Calculated properties

When an Y₂PtIn(110) slab (P4/mmm) (5.0 Å slab) is calculated with r²SCAN, the electronic density of states near the Fermi level (within about 0.2 eV) is 0.832 states/eV per atom.
When a Ti₄SnC₂Se(112̄0) slab (P6̄m2) (4.8 Å slab) is calculated with r²SCAN+rVV10, the electronic density of states near the Fermi level (within about 0.2 eV) is 0.344 states/eV per atom.
When the (100) surface of CaMgIn (P4/nmm) (13.4 Å film) is calculated with GGA-PBEsol (remark: doubtful), the electronic density of states near the Fermi level (within about 0.2 eV) is 0.519 states/eV per atom.
We ran r²SCAN on a Nb₄CoAs(101) slab (P4/mcc) (5.9 Å slab) and found that its electronic density of states near the Fermi level (within about 0.2 eV) is 0.824 states/eV per atom.